First-principles data

| formula | space group | system | functional | result |
|---|---|---|---|---|
| AsIn<sub>2</sub>N | Pmn2<sub>1</sub> | (100) surface, d<sub>slab</sub> = 5.8 Å | HSE06 | ionization potential 5.64 eV |
| MoRe | R-3m | (10-10) surface, 4.8 Å film | GGA-PBE | density of electronic states g(E) within roughly 0.2 eV on either side of the Fermi level 1.224 states/eV per atom |
| HSi | P-3m1 | nanosheet, number of layers: 1 | r2SCAN+rVV10 | ionization potential 5.28 eV |
| hexagonal AlPdY | - | (10-10) surface, d<sub>slab</sub> = 6.2 Å | PET-MAD-S 1.6 (machine-learned potential) | surface energy σ 1.49 J/m^2 |
| BiGe<sub>2</sub>SbTe<sub>5</sub> | Cm | (010) surface, d<sub>slab</sub> = 9.1 Å | LDA | E<sub>vac</sub> − E<sub>F</sub> 4.81 eV |
| gamma′-Co<sub>3</sub>Ti | - | (111) surface, d<sub>slab</sub> = 8.2 Å | GGA-PBEsol | surface energy σ 2.63 J/m^2 |
| ordered Sc<sub>0.6</sub>In<sub>0.4</sub>N | C2/m | - | GGA-PBE | mean nearest-neighbour (NN) distance of indium for a coordination number of 6 2.331 angstrom |
| FeMoP | Pnma | - | GGA-PBEsol | V/N 11.8 A^3/atom |